## TiN (space group Fm-3m), free-standing 0.79 nm diameter [111] nanowire, 38 atoms per repeat, as Ti19N19
r2SCAN meta-GGA results
remark: this method missed its lab check on elements' work functions; magnetic here, unlike the bulk, perhaps spuriously
Φ: 3.49 eV

## cubic Rh (space group Fm-3m, No. 225), substrate-free layer, 1.14 nm thick, parallel to the (100) plane, 6 atomic layers, with 6.9 F atoms/nm² adsorbed in an ordered layer on the top face
PBEsol on rescaled r2SCAN geometries results
remark: this method missed its lab check on elements' work functions
work function Φ averaged over both faces: 5.80 eV

## N(CH3)3 adsorbed on Co(0001), 0.85 nm² cell
rev-vdW-DF2 results
Φ(θ = 1.2 nm⁻²): 3.95 eV
q_Bader per adsorbate (average, 1.2 nm⁻²): 0.04 e
Φ(θ = 2.4 nm⁻²): 3.30 eV
q_Bader per adsorbate (average, 2.4 nm⁻²): 0.00 e

## RuAl (110) surface, bare before adsorption, with 8.0 × 10¹⁴ Br atoms/cm² adsorbed, 1.00 nm² cell
RPBE//r2SCAN+rVV10 results
remark: r2SCAN+rVV10 missed its lab check on level shifts; r2SCAN+rVV10's magnetism here may be an artefact
WF: 4.38 eV
work-function difference, modified minus unmodified surface: -0.20 eV

## orthorhombic TiSi (space group Pnma, No. 62), free-standing [001] NW (diameter 0.48 nm), 6 atoms per repeat, as Ti3Si3
PBEsol on rescaled r2SCAN geometries results
remark: this method missed its lab check on elements' work functions; partly reconstructed from the ideal cut
Φ: 3.82 eV

## an adlayer of CHC on Co/Si-terminated CoSi(100), 1.17 nm² cell
rev-vdW-DF2 results
remark: the surface itself rearranges
Φ(θ = 6.0 nm⁻²): 4.35 eV
q_Bader per adsorbate (average, 6.0 nm⁻²): -1.05 e
Φ(θ = 6.8 nm⁻²): 4.25 eV
q_Bader per adsorbate (average, 6.8 nm⁻²): -1.13 e
Φ(θ = 7.7 nm⁻²): 4.06 eV
q_Bader per adsorbate (average, 7.7 nm⁻²): -1.18 e

## an adlayer of NO on Al/Co-terminated CoAl(110), 0.91 nm² cell
rev-vdW-DF2 results
Φ(θ = 8.8 nm⁻²): 5.01 eV
q_Bader per adsorbate (average, 8.8 nm⁻²): -0.51 e
Φ(θ = 9.9 nm⁻²): 5.42 eV
q_Bader per adsorbate (average, 9.9 nm⁻²): -0.67 e
Φ(θ = 13.2 nm⁻²): 6.00 eV
q_Bader per adsorbate (average, 13.2 nm⁻²): -0.58 e

## Zr/1H-TaS2 monolayer with one upper-face S monovacancy (one Zr atom, no substrate), where it lands from above, in a periodic sheet of 47 atoms
rev-vdW-DF2 results
work function of the face carrying the atom: 5.27 eV

## initially bare CoSi2(111), ending in a Si-Co-Si trilayer, after adsorbing 3.6 F per nm², 1.10 nm² cell
RPBE//r2SCAN+rVV10 results
WF: 5.62 eV
work-function difference, modified minus unmodified surface: 0.57 eV

## one Mn atom on free-standing graphene with a single C vacancy, where it lands, in a periodic sheet of 71 atoms
r2SCAN+rVV10 results
work function of the face carrying the atom: 3.88 eV

## an adlayer of CH3O on Si-terminated IrSi(011) (axes b < a < c), 1.57 nm² cell
rev-vdW-DF2 results
remark: the surface itself rearranges; at best metastable in rev-vdW-DF2; may be far too high, as forms that rebuild the surface were set aside
Φ(θ = 10.8 nm⁻²): 3.20 eV
q_Bader per adsorbate (average, 10.8 nm⁻²): -0.78 e

## Mo(110) surface carrying 3.6 adsorbed fluorine atoms per nm², with no termination before adsorption, 0.84 nm² cell
r2SCAN+rVV10 results
remark: this method missed its lab check on level shifts
WF: 4.66 eV
work-function difference, modified minus unmodified surface: 0.00 eV

## Cu(110) surface carrying 2.8 adsorbed sulfur atoms per nm², with no termination before adsorption, 0.72 nm² cell
r2SCAN+rVV10 results
remark: this method missed its lab check on level shifts
WF: 4.94 eV
work-function difference, modified minus unmodified surface: 0.39 eV

## pseudomorphic Pt film on TiN(111), with the next N layer fully replaced by O, 3 monolayers
r2SCAN+rVV10 results
remark: an idealized termination
electron work function: 5.43 eV
d_min(first layer–O_sub): 2.16 Å
average Bader charge of the first-layer atoms: 0.12 e
size of the outermost atomic layer's Hirshfeld spin moment, per atom: 0.46 μ_B
surface-layer d-band centre with respect to the Fermi level: -2.12 eV

## hexagonal MoP (space group P-6m2, No. 187), substrate-free layer, 3.08 nm thick, parallel to the (10-10) plane, 22 atomic layers, unlike faces with the top one P-terminated
RPBE on rescaled r2SCAN geometries results
remark: this method missed its lab check on elements' work functions
work function Φ averaged over both faces: 4.61 eV

## cubic Ta (space group Im-3m, No. 229), substrate-free layer, 1.4 nm thick, parallel to the (110) plane, 6 atomic layers
r2SCAN meta-GGA results
remark: this method missed its lab check on elements' work functions
Φ: 4.81 eV

## Pd grown pseudomorphically on clean TiN(111) with Ti termination, 2 monolayers
r2SCAN+rVV10 results
remark: the slab's magnetism may be an artefact
electron work function: 5.26 eV
d_min(first layer–Ti_sub): 2.65 Å
average Bader charge of the first-layer atoms: -0.56 e
size of the outermost atomic layer's Hirshfeld spin moment, per atom: 0.00 μ_B
surface-layer d-band centre with respect to the Fermi level: -1.39 eV

## NH2 adsorbed on Pt(111), 1.29 nm² cell
rev-vdW-DF2 results
remark: the surface itself rearranges; at best metastable in rev-vdW-DF2
Φ(θ = 14.0 nm⁻²): 4.06 eV
q_Bader per adsorbate (average, 14.0 nm⁻²): -0.23 e

## an adlayer of NH on Al/Ni-terminated NiAl(110), 0.94 nm² cell
rev-vdW-DF2 results
remark: lies above a mixture of thinner and denser layers in rev-vdW-DF2
Φ(θ = 4.3 nm⁻²): 3.96 eV
q_Bader per adsorbate (average, 4.3 nm⁻²): -1.39 e

## initially bare Al(100), after adsorbing 18.9 Cl per nm², 1.27 nm² cell
r2SCAN+rVV10 results
remark: a rebuilt layer, which a real surface needn't reach; this method missed its lab check on level shifts
WF: 5.47 eV
work-function difference, modified minus unmodified surface: 1.05 eV

## pseudomorphic Pt on bare ZrN(100), 2 monolayers
r2SCAN+rVV10 results
electron work function: 5.67 eV
d_min(first layer–N_sub): 2.06 Å
average Bader charge of the first-layer atoms: -0.32 e
size of the outermost atomic layer's Hirshfeld spin moment, per atom: 0.00 μ_B
surface-layer d-band centre with respect to the Fermi level: -1.53 eV

## PF3 adlayer on the Ni/Si-terminated NiSi(010) surface (b < a < c), 1.16 nm² cell
rev-vdW-DF2 results
remark: the surface itself rearranges
Φ(θ = 4.3 nm⁻²): 5.40 eV
q_Bader per adsorbate (average, 4.3 nm⁻²): -0.25 e
Φ(θ = 5.2 nm⁻²): 5.39 eV
q_Bader per adsorbate (average, 5.2 nm⁻²): -0.21 e

## an adlayer of Cp on Al/Rh-terminated RhAl(110), 1.77 nm² cell
rev-vdW-DF2 results
Φ(θ = 2.3 nm⁻²): 3.96 eV
q_Bader per adsorbate (average, 2.3 nm⁻²): -0.63 e
Φ(θ = 2.8 nm⁻²): 3.83 eV
q_Bader per adsorbate (average, 2.8 nm⁻²): -0.69 e
Φ(θ = 3.4 nm⁻²): 4.06 eV
q_Bader per adsorbate (average, 3.4 nm⁻²): -0.53 e

## Ag(100) substrate with a pseudomorphic Co coating, 2 monolayers
r2SCAN+rVV10 results
electron work function: 4.02 eV
d_min(first layer–Ag_sub): 2.75 Å
average Bader charge of the first-layer atoms: 0.04 e
size of the outermost atomic layer's Hirshfeld spin moment, per atom: 2.10 μ_B
surface-layer d-band centre with respect to the Fermi level: -1.94 eV

## overlayer of CH on Si-terminated NiSi2(111), 1.15 nm² cell
rev-vdW-DF2 results
Φ(θ = 0.9 nm⁻²): 4.74 eV
q_Bader per adsorbate (average, 0.9 nm⁻²): -1.45 e

## cubic W (space group Im-3m, No. 229), substrate-free layer, 0.67 nm thick, parallel to the (110) plane, 3 atomic layers, with 7 N atoms/nm² adsorbed in an ordered layer on the top face
r2SCAN meta-GGA results
remark: this method missed its lab check on elements' work functions
work function Φ averaged over both faces: 5.31 eV

## one Bi atom on free-standing graphene with a divacancy whose 4 rim atoms are replaced by O, where it lands, in a periodic sheet of 70 atoms
r2SCAN+rVV10 results
work function of the face carrying the atom: 4.04 eV

## Nb (space group Im-3m), free-standing 2.97 nm thick (111) film, 31 atomic layers
PBEsol on rescaled r2SCAN geometries results
remark: this method missed its lab check on elements' work functions
Φ: 3.92 eV

## adlayer of ZrCp on Si-terminated ZrSi2(021) (axes c < a < b), 0.92 nm² cell
rev-vdW-DF2 results
Φ(θ = 4.4 nm⁻²): 3.16 eV
q_Bader per adsorbate (average, 4.4 nm⁻²): 0.63 e

## pseudomorphic Ti on Al(110), 1 monolayer
r2SCAN+rVV10 results
electron work function: 4.03 eV
d_min(first layer–Al_sub): 2.73 Å
size of the outermost atomic layer's Hirshfeld spin moment, per atom: 1.50 μ_B
surface-layer d-band centre with respect to the Fermi level: 1.08 eV

## Nb(110) substrate with a pseudomorphic Ru coating, 2 monolayers
r2SCAN+rVV10 results
electron work function: 4.79 eV
d_min(first layer–Nb_sub): 2.66 Å
average Bader charge of the first-layer atoms: -0.35 e
size of the outermost atomic layer's Hirshfeld spin moment, per atom: 0.92 μ_B
surface-layer d-band centre with respect to the Fermi level: -1.25 eV

## an adlayer of CHC on Ir(211), 1.09 nm² cell
rev-vdW-DF2 results
remark: at best metastable in rev-vdW-DF2
Φ(θ = 10.1 nm⁻²): 3.72 eV
q_Bader per adsorbate (average, 10.1 nm⁻²): -0.43 e